Relaxed structures from a DFT study of Au on Si's site at the 90° Shockley partial in Si (Fd-3m)

They can include metastable forms and reference structures, such as a clean host or a free molecule. Learned potentials proposed many of the starting structures, and made any amorphous part.

The defect in the dipole's cell (AuSi575, charge +1), relaxed in r2SCAN:
576
Lattice="18.8433 -18.9121 -0.0004 21.0148 18.9121 -0.0003 0 0 15.3992" pbc="T T T"
Si 16.456 -12.986 0.045
Si 23.083 -12.988 0.046
Si 18.672 -12.199 0.04
Si 25.256 -12.152 0.04
Si 11.935 -9.837 0.03
Si 18.639 -9.838 -0.001
Si 14.173 -9.04 -0.001
Si 9.705 -5.785 0.047
Si 30.763 3.418 0.045
Si 30.733 5.823 0.034
Si 32.961 6.68 0.044
Si 26.26 9.049 0.001
Si 28.496 9.858 0.031
Si 15.166 12.174 0.035
Si 21.754 12.21 0.038
Si 17.341 13.001 0.039
Si 23.97 12.996 0.048
Si 21.006 -16.15 0.101
Si 16.555 -15.346 0.086
Si 7.475 -6.654 0.051
Si 9.695 -3.369 0.069
Si 31.802 -2.877 0.076
Si 5.066 -2.747 0.108
Si 35.356 2.763 0.096
Si 8.646 2.9 0.13
Si 4.34 3.57 0.102
Si 17.241 15.353 0.089
Si 23.87 15.357 0.091
Si 19.417 16.163 0.097
Si 37.933 -0.393 0.185
Si 2.477 0.404 0.19
Si 35.667 0.404 0.235
Si 31.357 -0.593 0.292
Si 4.735 -0.391 0.26
Si 9.089 0.621 0.534
Si 11.36 0.632 1.425
Au 29.203 -0.478 1.558
Si 15.747 -0.393 1.692
Si 24.711 0.39 1.696
Si 26.433 -3.563 1.846
Si 13.148 -3.47 1.825
Si 19.9 -3.541 1.83
Si 15.449 -2.738 1.821
Si 22.137 -2.736 1.824
Si 22.434 -0.39 1.751
Si 18.011 0.396 1.754
Si 18.288 2.745 1.816
Si 24.984 2.737 1.82
Si 11.776 2.914 1.786
Si 20.525 3.549 1.828
Si 27.287 3.454 1.827
Si 13.991 3.6 1.804
Si 14.053 5.939 1.845
Si 15.292 -9.837 1.928
Si 21.946 -9.839 1.922
Si 28.517 -9.791 1.871
Si 17.524 -9.054 1.919
Si 24.145 -9.032 1.914
Si 30.728 -6.772 1.866
Si 17.557 -6.69 1.877
Si 24.161 -6.684 1.879
Si 13.084 -5.851 1.88
Si 19.79 -5.9 1.871
Si 26.373 -5.921 1.866
Si 28.639 -2.882 1.895
Si 27.35 5.846 1.882
Si 20.633 5.908 1.867
Si 16.259 6.706 1.866
Si 22.866 6.697 1.877
Si 9.684 6.802 1.864
Si 16.281 9.05 1.906
Si 22.9 9.061 1.917
Si 11.898 9.817 1.869
Si 25.132 9.842 1.929
Si 18.477 9.855 1.916
Si 17.693 -16.14 2.019
Si 19.891 -15.347 2.017
Si 13.087 -13.015 1.976
Si 19.786 -12.991 1.971
Si 15.316 -12.209 1.965
Si 21.985 -12.195 1.965
Si 10.815 -9.023 1.957
Si 10.827 -6.617 1.96
Si 32.906 -5.967 1.96
Si 6.318 -5.886 1.981
Si 32.841 -3.633 2.023
Si 6.244 -3.513 2.02
Si 34.978 -2.763 2.021
Si 8.465 -2.647 2.03
Si 31.944 2.669 2.008
Si 5.437 2.77 2.038
Si 34.175 3.522 2.008
Si 7.566 3.662 2.042
Si 7.506 5.995 1.971
Si 29.601 6.629 1.954
Si 29.611 9.035 1.957
Si 18.44 12.209 1.959
Si 25.108 12.215 1.966
Si 20.638 13.002 1.968
Si 20.532 15.358 2.013
Si 22.73 16.152 2.022
Si 1.404 -0.4 2.107
Si 39.008 0.411 2.1
Si 34.547 -0.429 2.153
Si 5.804 0.422 2.209
Si 32.207 0.307 2.294
Si 8.085 -0.309 2.393
Si 12.375 -0.301 3.419
Si 27.91 0.2 3.516
Si 14.67 0.409 3.592
Si 12.024 -2.643 3.742
Si 19.089 -0.4 3.684
Si 25.651 -0.422 3.661
Si 21.349 0.406 3.685
Si 28.389 2.588 3.735
Si 14.998 2.753 3.72
Si 21.613 2.757 3.748
Si 17.221 3.54 3.744
Si 23.876 3.541 3.75
Si 10.773 3.761 3.736
Si 18.632 -9.845 3.849
Si 25.222 -9.823 3.844
Si 20.846 -9.054 3.842
Si 27.42 -9.053 3.801
Si 14.166 -9.049 3.849
Si 14.195 -6.666 3.809
Si 20.87 -6.698 3.803
Si 27.419 -6.728 3.793
Si 29.639 -6.069 3.791
Si 16.45 -5.901 3.797
Si 23.082 -5.899 3.8
Si 29.655 -3.753 3.799
Si 16.55 -3.537 3.752
Si 23.17 -3.548 3.763
Si 25.38 -2.763 3.76
Si 18.813 -2.75 3.752
Si 17.325 5.897 3.785
Si 23.974 5.905 3.795
Si 10.779 6.067 3.776
Si 12.997 6.745 3.774
Si 19.54 6.699 3.796
Si 26.229 6.666 3.807
Si 13 9.067 3.794
Si 19.571 9.057 3.835
Si 26.258 9.051 3.848
Si 15.197 9.841 3.833
Si 21.787 9.85 3.846
Si 21.005 -16.151 3.95
Si 16.549 -15.351 3.935
Si 16.451 -12.991 3.895
Si 23.081 -12.991 3.896
Si 18.667 -12.205 3.889
Si 25.254 -12.158 3.89
Si 11.926 -9.851 3.88
Si 7.475 -6.655 3.9
Si 9.705 -5.786 3.896
Si 9.695 -3.369 3.918
Si 35.349 2.759 3.943
Si 30.714 3.362 3.907
Si 30.711 5.787 3.891
Si 32.944 6.659 3.896
Si 28.495 9.857 3.88
Si 15.163 12.176 3.878
Si 21.754 12.21 3.886
Si 17.338 13.004 3.887
Si 23.97 12.996 3.896
Si 17.237 15.356 3.94
Si 23.87 15.357 3.939
Si 19.414 16.162 3.941
Si 31.777 -2.871 3.974
Si 5.066 -2.748 3.957
Si 37.911 -0.396 4.012
Si 2.477 0.403 4.038
Si 8.647 2.9 3.979
Si 4.339 3.568 3.952
Si 4.736 -0.392 4.109
Si 35.634 0.397 4.059
Si 31.272 -0.602 4.348
Si 9.091 0.621 4.384
Si 29.027 -0.633 5.334
Si 11.363 0.632 5.275
Si 15.746 -0.392 5.542
Si 22.378 -0.389 5.63
Si 18.01 0.396 5.604
Si 24.62 0.407 5.598
Si 11.777 2.914 5.636
Si 28.52 -9.797 5.723
Si 30.741 -6.788 5.727
Si 17.553 -6.692 5.729
Si 24.154 -6.701 5.727
Si 13.084 -5.852 5.729
Si 19.784 -5.902 5.724
Si 26.358 -5.934 5.713
Si 26.417 -3.598 5.679
Si 13.148 -3.47 5.675
Si 19.888 -3.544 5.686
Si 28.631 -2.914 5.69
Si 15.448 -2.738 5.671
Si 22.119 -2.739 5.685
Si 18.287 2.745 5.666
Si 24.963 2.747 5.678
Si 20.524 3.549 5.677
Si 27.269 3.456 5.672
Si 13.992 3.6 5.654
Si 27.341 5.848 5.723
Si 14.053 5.939 5.694
Si 20.632 5.908 5.716
Si 16.26 6.705 5.714
Si 22.865 6.697 5.724
Si 9.685 6.798 5.714
Si 11.903 9.806 5.72
Si 13.09 -13.015 5.826
Si 19.782 -12.995 5.82
Si 15.317 -12.208 5.814
Si 21.98 -12.201 5.815
Si 15.291 -9.837 5.778
Si 21.941 -9.848 5.771
Si 17.523 -9.055 5.769
Si 10.813 -9.025 5.806
Si 24.137 -9.043 5.765
Si 10.826 -6.619 5.809
Si 32.918 -5.977 5.812
Si 6.318 -5.886 5.83
Si 7.506 5.993 5.821
Si 29.594 6.625 5.804
Si 16.281 9.05 5.753
Si 29.609 9.033 5.805
Si 22.899 9.06 5.765
Si 25.131 9.844 5.776
Si 18.478 9.853 5.765
Si 18.44 12.208 5.806
Si 25.107 12.216 5.815
Si 20.638 13.003 5.815
Si 17.689 -16.143 5.866
Si 19.888 -15.351 5.865
Si 32.861 -3.645 5.88
Si 6.245 -3.513 5.869
Si 34.989 -2.756 5.878
Si 8.466 -2.647 5.879
Si 1.396 -0.402 5.947
Si 38.994 0.407 5.934
Si 31.956 2.662 5.864
Si 5.437 2.769 5.887
Si 34.178 3.526 5.858
Si 7.566 3.661 5.892
Si 20.532 15.359 5.86
Si 22.729 16.15 5.869
Si 34.606 -0.412 6.03
Si 5.805 0.422 6.057
Si 8.085 -0.309 6.242
Si 32.325 0.323 6.191
Si 12.378 -0.3 7.271
Si 28.023 0.312 7.302
Si 14.674 0.41 7.446
Si 19.069 -0.398 7.547
Si 25.736 -0.402 7.469
Si 27.422 -6.736 7.636
Si 29.641 -6.064 7.64
Si 16.449 -5.9 7.649
Si 23.092 -5.89 7.647
Si 29.654 -3.763 7.62
Si 16.546 -3.537 7.605
Si 23.193 -3.535 7.609
Si 18.806 -2.75 7.607
Si 25.413 -2.744 7.592
Si 12.025 -2.643 7.592
Si 21.316 0.412 7.557
Si 28.397 2.652 7.593
Si 14.999 2.755 7.572
Si 21.604 2.761 7.603
Si 17.223 3.539 7.595
Si 23.865 3.55 7.608
Si 10.773 3.759 7.587
Si 17.325 5.896 7.635
Si 23.969 5.911 7.648
Si 10.779 6.065 7.627
Si 12.998 6.742 7.625
Si 19.541 6.697 7.647
Si 13.003 9.063 7.649
Si 16.455 -12.987 7.744
Si 23.08 -12.994 7.746
Si 18.67 -12.201 7.739
Si 25.253 -12.161 7.74
Si 11.929 -9.846 7.73
Si 18.635 -9.842 7.699
Si 25.222 -9.828 7.693
Si 27.418 -9.055 7.651
Si 14.168 -9.046 7.699
Si 20.85 -9.05 7.691
Si 7.474 -6.654 7.749
Si 14.195 -6.665 7.659
Si 20.878 -6.692 7.652
Si 9.705 -5.785 7.746
Si 30.718 5.798 7.74
Si 26.225 6.669 7.654
Si 32.949 6.667 7.745
Si 19.572 9.056 7.685
Si 26.257 9.053 7.695
Si 15.201 9.835 7.684
Si 21.787 9.847 7.696
Si 28.494 9.858 7.729
Si 15.173 12.168 7.729
Si 21.754 12.208 7.735
Si 17.345 13.001 7.738
Si 23.969 12.994 7.745
Si 21.004 -16.153 7.797
Si 16.555 -15.346 7.784
Si 9.695 -3.368 7.768
Si 31.779 -2.889 7.815
Si 5.066 -2.748 7.805
Si 35.359 2.761 7.793
Si 8.647 2.899 7.83
Si 30.727 3.383 7.755
Si 4.337 3.566 7.801
Si 17.248 15.353 7.79
Si 23.87 15.356 7.788
Si 19.423 16.162 7.794
Si 37.943 -0.393 7.875
Si 2.474 0.401 7.88
Si 35.687 0.405 7.925
Si 4.733 -0.393 7.954
Si 31.329 -0.609 8.187
Si 9.089 0.62 8.234
Si 29.072 -0.623 9.12
Si 11.36 0.631 9.125
Si 15.747 -0.392 9.4
Si 24.67 0.407 9.414
Si 26.434 -3.589 9.517
Si 13.148 -3.469 9.526
Si 19.897 -3.54 9.534
Si 28.648 -2.898 9.508
Si 15.449 -2.737 9.524
Si 22.132 -2.735 9.529
Si 22.411 -0.386 9.466
Si 18.011 0.397 9.471
Si 18.287 2.746 9.521
Si 24.974 2.751 9.523
Si 11.776 2.914 9.487
Si 20.524 3.549 9.535
Si 27.272 3.49 9.521
Si 13.99 3.603 9.506
Si 14.051 5.944 9.55
Si 15.294 -9.834 9.628
Si 21.945 -9.844 9.62
Si 28.52 -9.799 9.572
Si 17.526 -9.052 9.618
Si 24.14 -9.038 9.612
Si 30.742 -6.789 9.574
Si 17.557 -6.689 9.578
Si 24.162 -6.695 9.574
Si 19.789 -5.899 9.572
Si 26.367 -5.926 9.554
Si 13.085 -5.85 9.58
Si 20.632 5.908 9.57
Si 27.34 5.867 9.577
Si 16.26 6.703 9.565
Si 22.865 6.698 9.581
Si 9.684 6.797 9.564
Si 16.282 9.046 9.604
Si 22.899 9.061 9.619
Si 11.903 9.808 9.574
Si 25.132 9.839 9.628
Si 18.479 9.852 9.616
Si 17.697 -16.14 9.715
Si 19.893 -15.347 9.715
Si 13.094 -13.01 9.674
Si 19.786 -12.992 9.669
Si 15.321 -12.204 9.663
Si 21.983 -12.198 9.664
Si 10.815 -9.02 9.656
Si 10.827 -6.616 9.659
Si 32.922 -5.986 9.658
Si 6.317 -5.885 9.68
Si 32.871 -3.656 9.717
Si 6.243 -3.512 9.719
Si 34.996 -2.759 9.722
Si 8.464 -2.647 9.729
Si 31.966 2.666 9.708
Si 5.435 2.768 9.737
Si 34.186 3.531 9.705
Si 7.565 3.66 9.742
Si 7.506 5.991 9.671
Si 29.597 6.636 9.652
Si 29.611 9.039 9.654
Si 18.443 12.206 9.657
Si 25.107 12.214 9.666
Si 20.641 13 9.667
Si 20.538 15.356 9.711
Si 22.734 16.15 9.721
Si 1.414 -0.401 9.801
Si 39.025 0.413 9.789
Si 34.633 -0.41 9.873
Si 5.798 0.42 9.906
Si 32.357 0.327 10.028
Si 8.081 -0.309 10.091
Si 12.373 -0.3 11.121
Si 28.054 0.329 11.083
Si 25.77 -0.396 11.301
Si 14.666 0.41 11.296
Si 25.427 -2.737 11.429
Si 12.023 -2.642 11.442
Si 19.102 -0.398 11.401
Si 21.368 0.406 11.413
Si 28.409 2.663 11.429
Si 14.997 2.754 11.422
Si 17.22 3.542 11.448
Si 10.772 3.761 11.438
Si 18.639 -9.838 11.548
Si 25.224 -9.824 11.541
Si 14.171 -9.042 11.548
Si 20.854 -9.046 11.54
Si 27.421 -9.049 11.497
Si 14.199 -6.661 11.509
Si 20.884 -6.688 11.501
Si 27.426 -6.73 11.48
Si 29.642 -6.046 11.485
Si 16.454 -5.897 11.498
Si 23.098 -5.884 11.492
Si 29.661 -3.741 11.454
Si 16.554 -3.534 11.455
Si 23.204 -3.528 11.454
Si 18.818 -2.748 11.458
Si 21.616 2.758 11.456
Si 23.878 3.541 11.46
Si 17.324 5.899 11.487
Si 23.975 5.906 11.501
Si 10.778 6.067 11.479
Si 19.539 6.7 11.498
Si 26.229 6.668 11.511
Si 12.994 6.751 11.482
Si 12.997 9.075 11.507
Si 19.572 9.058 11.537
Si 15.2 9.832 11.534
Si 21.787 9.85 11.548
Si 21.005 -16.151 11.65
Si 16.563 -15.342 11.633
Si 16.46 -12.983 11.593
Si 23.081 -12.991 11.596
Si 18.674 -12.197 11.588
Si 25.254 -12.158 11.589
Si 11.932 -9.841 11.579
Si 7.474 -6.652 11.599
Si 9.705 -5.784 11.596
Si 9.694 -3.368 11.618
Si 35.369 2.767 11.639
Si 30.736 3.395 11.595
Si 30.724 5.808 11.585
Si 32.955 6.673 11.593
Si 26.259 9.053 11.553
Si 28.495 9.861 11.579
Si 15.173 12.162 11.577
Si 21.754 12.21 11.588
Si 17.345 12.999 11.588
Si 23.97 12.995 11.597
Si 17.251 15.35 11.636
Si 23.871 15.356 11.64
Si 19.425 16.161 11.642
Si 31.796 -2.895 11.65
Si 5.066 -2.748 11.658
Si 37.963 -0.392 11.718
Si 2.475 0.403 11.739
Si 8.646 2.9 11.68
Si 4.338 3.568 11.651
Si 4.734 -0.392 11.81
Si 35.718 0.412 11.761
Si 31.371 -0.609 12.005
Si 9.086 0.621 12.084
Si 29.116 -0.605 12.896
Si 11.357 0.631 12.975
Si 15.746 -0.392 13.243
Si 28.65 -2.871 13.346
Si 22.468 -0.39 13.333
Si 18.01 0.397 13.309
Si 24.761 0.393 13.288
Si 11.775 2.913 13.336
Si 28.517 -9.789 13.422
Si 30.725 -6.752 13.435
Si 17.562 -6.685 13.428
Si 24.164 -6.69 13.421
Si 19.796 -5.896 13.422
Si 26.37 -5.92 13.397
Si 13.085 -5.849 13.429
Si 26.442 -3.582 13.357
Si 13.148 -3.469 13.375
Si 19.909 -3.537 13.386
Si 15.449 -2.737 13.371
Si 22.15 -2.733 13.38
Si 18.288 2.746 13.368
Si 24.99 2.744 13.381
Si 27.287 3.467 13.371
Si 13.989 3.6 13.355
Si 20.525 3.55 13.381
Si 14.052 5.939 13.397
Si 20.632 5.909 13.418
Si 27.351 5.858 13.435
Si 16.258 6.706 13.417
Si 22.866 6.697 13.429
Si 9.684 6.804 13.415
Si 11.893 9.834 13.433
Si 13.102 -13 13.522
Si 19.786 -12.991 13.52
Si 15.327 -12.198 13.512
Si 21.983 -12.196 13.514
Si 15.299 -9.829 13.478
Si 21.946 -9.842 13.47
Si 10.817 -9.019 13.505
Si 17.53 -9.048 13.468
Si 24.142 -9.034 13.46
Si 10.827 -6.615 13.509
Si 32.922 -5.99 13.506
Si 6.318 -5.886 13.531
Si 31.98 2.69 13.545
Si 7.506 5.996 13.521
Si 29.603 6.639 13.5
Si 29.612 9.042 13.503
Si 16.281 9.05 13.458
Si 22.9 9.061 13.468
Si 25.132 9.842 13.481
Si 18.478 9.854 13.467
Si 18.442 12.208 13.509
Si 25.108 12.215 13.517
Si 20.639 13.003 13.518
Si 17.694 -16.14 13.569
Si 19.892 -15.348 13.567
Si 32.873 -3.667 13.557
Si 6.244 -3.513 13.57
Si 34.997 -2.762 13.567
Si 8.464 -2.647 13.579
Si 5.437 2.771 13.587
Si 34.198 3.543 13.552
Si 7.566 3.664 13.592
Si 20.533 15.359 13.564
Si 22.731 16.151 13.573
Si 1.405 -0.4 13.659
Si 34.669 -0.41 13.698
Si 39.008 0.41 13.652
Si 5.802 0.423 13.759
Si 32.417 0.36 13.821
Si 8.083 -0.309 13.943
Si 28.253 0.326 14.907
Si 12.374 -0.301 14.969
Si 14.669 0.409 15.142
Si 19.09 -0.399 15.237
Si 25.896 -0.418 15.192
Si 21.35 0.407 15.24
Si 27.422 -9.038 15.35
Si 27.419 -6.709 15.334
Si 16.453 -5.897 15.347
Si 23.104 -5.883 15.343
Si 29.636 -3.652 15.33
Si 16.552 -3.535 15.302
Si 23.217 -3.526 15.309
Si 18.814 -2.748 15.302
Si 25.452 -2.745 15.285
Si 12.024 -2.643 15.292
Si 28.46 2.683 15.299
Si 14.998 2.753 15.27
Si 21.615 2.758 15.3
Si 17.221 3.541 15.295
Si 23.878 3.542 15.306
Si 10.772 3.761 15.287
Si 17.325 5.898 15.336
Si 23.975 5.906 15.348
Si 10.778 6.067 15.327
Si 12.996 6.746 15.325
Si 19.54 6.699 15.347
Si 12.999 9.068 15.347
Si 25.225 -9.816 15.392
Si 20.854 -9.045 15.39
Si 14.199 -6.66 15.358
Si 20.887 -6.686 15.352
Si 29.622 -5.993 15.355
Si 26.231 6.663 15.362
Si 19.572 9.058 15.386
Si 15.197 9.84 15.387
Si 21.787 9.85 15.397
